DFT results

Calculations on the Co$_2$Hf$_3$Si$_4$(110) surface (space group No. 12) (10.7 Å film) with r²SCAN yield a work function φ of 3.82 eV.
With r2SCAN+SOC, we obtain for the RuPdGa$_2$(110) surface (space group No. 123) (6.5 Å film) a work function φ of 4.78 eV.
Calculations on the Ta$_6$CrRu(100) surface (space group No. 139) (11.2 Å film) with MS-PBEl yield a work function φ of 4.50 eV.
Calculations on a neutral Sb vacancy (V$_\text{Sb}$) (site 5 of 6) in a sheet of Sb$_6$S$_4$Te$_5$ (30-atom cell) with r²SCAN (remark: doubtful) yield a work function φ of 5.28 eV.
Calculations on the (11-20) surface of BaRhCu2 (space group R3m) (8.6 Å film) with r2SCAN+SOC yield a work function φ of 3.01 eV.
Calculations on the HfNb$_3$CN$_2$(100) surface (space group No. 44) (11.0 Å film) with GGA-PBEsol yield a work function φ of 3.28 eV.
Calculations on the (10-10) surface of hcp Ba (space group P63/mmc) (7.5 Å film) with GGA-PBEsol yield a work function φ of 2.44 eV. In experiments on Ba (bcc, Im-3m), the work function is 2.5 eV (photoelectric).
Calculations on the Y$_5$SbBi$_4$(110) surface (space group No. 87) (13.9 Å film) with OFR2 yield a work function φ of 3.94 eV.
With HSE, we obtain for a (110) film of MgCu$_5$ (about 10 Å thick ({311} on the underlying cubic axes)) a work function φ of 4.31 eV.
With r²SCAN, we obtain for the (010) surface of HT-TiPtGe (space group Pnma) (7.7 Å film) a work function φ of 4.60 eV.
With HLE17, we obtain for the ZrPd$_2$Cu(001) surface (space group No. 59) (9.7 Å film) a work function φ of 4.01 eV.
Calculations on the (110) surface of RhCoNiAl3 (space group P4mm) (8.2 Å film) with r²SCAN (remark: doubtful) yield a work function φ of 4.81 eV.
With r²SCAN, we obtain for the SnNi$_2$Se$_3$(0001) surface (space group No. 164) (10.1 Å film) a work function φ of 4.67 eV.
With DFT-LDA, we obtain for the V$_2$Ru$_2$Ga(001) surface (space group No. 63) (8.3 Å film) a work function φ of 5.04 eV.
Calculations on the PdBiAs(001) surface (space group No. 198) (6.3 Å film) with r2SCAN+SOC yield a work function φ of 4.33 eV.
Calculations on the (001) surface of FeCoNi3 (space group Cmcm) (5.2 Å film) with r²SCAN yield a work function φ of 4.67 eV.